DFT results

delafossite LaCuO$_2$, Na-for-La substitution (Na$_\text{La}$), 1 in 8; DFT (PBEsol); substitution energy E$_{sub}$: 6.84 eV
B20 RuSi, Lu-for-Ru substitution (Lu$_\text{Ru}$), 1 in 16; rev-vdW-DF2; substitution energy E$_{sub}$: 0.67 eV
Ag$_5$In in P$\bar{6}$2m, Ga-for-In substitution (Ga$_\text{In}$), 1 in 6; r2SCAN+SOC (remark: doubtful: it includes the strain energy of another functional's geometry); substitution energy E$_{sub}$: 0.28 eV
LaYAuZn in F-43m, Ag substituting for Au, 1 in 8; r2SCAN meta-GGA; substitution energy E$_{sub}$: 1.10 eV
Li$_4$CuNBr$_2$ in Immm, Te-for-Br substitution (Te$_\text{Br}$), 1 in 10; r2SCAN meta-GGA; substitution energy E$_{sub}$: 1.60 eV
Ta3Nb2Mo2P7 in P3m1, Zr substituting for Nb (site 2 of 2), 1 in 6; r2SCAN meta-GGA; substitution energy E$_{sub}$: -0.29 eV
ReSTe in F-43m, Cd substituting for Re, 1 in 16; r2SCAN+D3(BJ)-ATM (remark: doubtful); substitution energy E$_{sub}$: 2.22 eV
Ca$_4$LuB$_3$O$_{10}$ in Cm, Al-for-B substitution (Al$_\text{B}$) (site 2 of 2), 1 in 6; PET-OMat-S (machine-learned potential); substitution energy E$_{sub}$: 0.44 eV
Tl5Te3 in I4/mcm, S substituting for Te (10-fold site), 1 in 12; DFT-LDA; substitution energy E$_{sub}$: -0.03 eV
Mo$_3$Cu$_4$Al$_4$ in Cm, Ag-for-Cu substitution (Ag$_\text{Cu}$) (site 4 of 4), 1 in 12; AM05 (remark: doubtful: it includes the strain energy of another functional's geometry); substitution energy E$_{sub}$: 0.76 eV
In$_3$N$_2$P in P1, Ge-for-N substitution (Ge$_\text{N}$) (site 3 of 4), 1 in 8; optB86b-vdW (remark: doubtful: it includes the strain energy of another functional's geometry); substitution energy E$_{sub}$: 0.85 eV
Cs$_2$LiBiCl$_6$ in Fm$\bar{3}$m, Zr-for-Bi substitution (Zr$_\text{Bi}$), 1 in 4; SevenNet-0 (machine-learned potential); substitution energy E$_{sub}$: -3.67 eV
Sr$_3$SeTe$_2$ in C2/m, S-for-Se substitution (S$_\text{Se}$), 1 in 5; WC (remark: doubtful: it includes the strain energy of another functional's geometry); substitution energy E$_{sub}$: -0.11 eV
laitakarite (Bi$_4$Se$_3$), Lu-for-Bi substitution (Lu$_\text{Bi}$) (3-fold site), 1 in 16; HSE06+D3(BJ); substitution energy E$_{sub}$: -0.88 eV
Zr$_3$MoRu$_2$Si$_3$ in Cm, Nb-for-Zr substitution (Nb$_\text{Zr}$) (site 1 of 2), 1 in 9; DFT (PBEsol); substitution energy E$_{sub}$: 0.66 eV
In$_7$PAs$_6$ in P1, Si-for-As substitution (Si$_\text{As}$) (site 2 of 6), 1 in 12; MS1 (remark: doubtful: it includes the strain energy of another functional's geometry); substitution energy E$_{sub}$: 1.75 eV